Calculated properties

compound  symmetry  case  functional  mean lattice thermal conductivity at 50 K by the Boltzmann equation in r2SCAN [W/(m K)]  lattice thermal conductivity in its worst direction at 50 K by the Boltzmann equation in r2SCAN [W/(m K)]  ratio of the best direction's lattice thermal conductivity to the worst's at 50 K by the Boltzmann equation in r2SCAN  mean width of the phonons, as a share of their frequency, at 50 K by the Boltzmann equation in r2SCAN [%]  share of the lattice thermal conductivity that is tunnelling between modes at 50 K by the Boltzmann equation in r2SCAN [%]
ZrBa3F10  Cmcm  temperature: 50  Boltzmann equation in r²SCAN  3.97  3.16  1.41  0.93  2.05